A Si atom (bonded to 4 Si at 2.33 to 2.44 Å; 1.3 Å from the defect's centre; 1.5 Å into the Si from the interface) at an O vacancy (charge 0; 0.9 Å into the Si from the interface) in a stack of SiO₂ film on the Si(001) substrate in model 2 was studied in PBEsol ΔSCF on HSE06 geometries (remark: atoms' shifts narrowly missed their lab check; one small model of the interface; the frozen core made Si's shifts 12% too large in test molecules), where its Si 2p binding energy minus its mean over interior atoms of the silicon without the defect equals -0.16 eV, its Si 2p ΔBE (initial-state part, ref. mean BE inside the Si without the defect) equals -0.19 eV and its Si 2p final-state shift, referenced to the mean peak position in the interior of the pristine Si equals 0.03 eV.